Crystal & Symmetry & Case & Theory & Result \\
\hline
MgMnS2 & Imm2 & transition: Néel & r²SCAN+rVV10 fit to orders & mean-field Néel temperature by the fit to orders 407 K; Curie-Weiss temperature by the fit to orders -589 K; magnon bandwidth by the fit to orders 44 meV; magnon speed by the fit to orders 20.3 km/s \\
Ba2VWO6 & Fm-3m & transition: Néel & r²SCAN+U fit to orders & mean-field Néel temperature by the fit to orders 136 K; Curie-Weiss temperature by the fit to orders -365 K; magnon bandwidth by the fit to orders 44 meV; magnon speed by the fit to orders 27.3 km/s \\
CaVHO2 & I4/mcm & - & r²SCAN fit to orders, mean field & mean-field Néel temperature by the fit to orders 733 K \\
Mn2TlSbTe & I4mm & transition: Néel & r²SCAN fit to orders, mean field & mean-field Néel temperature by the fit to orders 1000 K \\
rock-salt MnO & - & transition: Néel & r²SCAN fit to orders, mean field & mean-field Néel temperature by the fit to orders 245 K \\
K2NiMnCl6 & P4/mbm & transition: Néel & r²SCAN+U+rVV10 fit to orders, mean field & mean-field Néel temperature by the fit to orders 406 K \\
RbNiO2 & Pna21 & transition: Néel & r²SCAN+U fit to orders & mean-field Néel temperature by the fit to orders 998 K; Curie-Weiss temperature by the fit to orders -1038 K; magnon bandwidth by the fit to orders 175 meV; magnon speed by the fit to orders 53.5 km/s \\
CoMn(SeO3)2 & P21/c & transition: Néel & r²SCAN+U fit to orders & mean-field Néel temperature by the fit to orders 50 K; Curie-Weiss temperature by the fit to orders -48 K; magnon bandwidth by the fit to orders 9 meV; magnon speed by the fit to orders 2.4 km/s \\
ZnCr2F6 & P21/c & transition: Néel & r²SCAN fit to orders & mean-field Néel temperature by the fit to orders 36 K; Curie-Weiss temperature by the fit to orders 25 K; magnon bandwidth by the fit to orders 8 meV; magnon speed by the fit to orders 0.7 km/s \\
BaCaCo2O5 & P4/nbm & - & r²SCAN+U+rVV10 fit to orders, mean field & mean-field Néel temperature by the fit to orders 961 K \\
CsCrTe & P4/nmm & - & r²SCAN+rVV10 fit to orders, mean field & mean-field Néel temperature by the fit to orders 1018 K \\
CoCrO(PO4) & C2/c & transition: Néel & r²SCAN+U fit to orders & mean-field Néel temperature by the fit to orders 123 K; Curie-Weiss temperature by the fit to orders -18 K; magnon bandwidth by the fit to orders 32 meV; magnon speed by the fit to orders 5.2 km/s \\
Sr2Fe2O5 & P4/mmm & transition: Néel & r²SCAN+U fit to orders, mean field & mean-field Néel temperature by the fit to orders 1155 K \\
NaFe2VS4 & Cm & transition: Néel & r²SCAN+rVV10 fit to orders, mean field & mean-field Néel temperature by the fit to orders 299 K \\
CoMnF6 & P2/c & transition: Néel & r²SCAN+U fit to orders & mean-field Néel temperature by the fit to orders 422 K; Curie-Weiss temperature by the fit to orders -385 K; magnon bandwidth by the fit to orders 61 meV; magnon speed by the fit to orders 16.7 km/s \\
BiCoF6 & P42/mcm & transition: Néel & r²SCAN+U fit to orders & mean-field Néel temperature by the fit to orders 54 K; Curie-Weiss temperature by the fit to orders -72 K; magnon bandwidth by the fit to orders 8 meV; magnon speed by the fit to orders 6.1 km/s \\
SrMnCl4 & I41/a & - & r²SCAN+U+rVV10 fit to orders, mean field & mean-field Néel temperature by the fit to orders 9 K \\
KPbFe2O3F3 & Pc & transition: Néel & r²SCAN+U fit to orders, mean field & mean-field Néel temperature by the fit to orders 1074 K \\
Mg4MnO5 & C2/m & transition: Néel & r²SCAN+U fit to orders, mean field & mean-field Néel temperature by the fit to orders 95 K \\
KAgFe2Te4 & P2 & transition: Néel & r²SCAN+rVV10 fit to orders & mean-field Néel temperature by the fit to orders 1440 K; Curie-Weiss temperature by the fit to orders -1157 K; magnon bandwidth by the fit to orders 258 meV; magnon speed by the fit to orders 82.6 km/s \\
MnCO3 & Pnma & transition: Néel & r²SCAN+U fit to orders, mean field & mean-field Néel temperature by the fit to orders 45 K \\
Rb2FeCl4 & I4/mmm & - & r²SCAN+U+rVV10 fit to orders, mean field & mean-field Néel temperature by the fit to orders 162 K \\